{"formula": "Pd3Mn", "sg": "Pm-3m", "case": "constrained to the MnNi3 lattice", "xc": "r2SCAN+SOC", "net magnetic moment [μB per atom]": 1.11}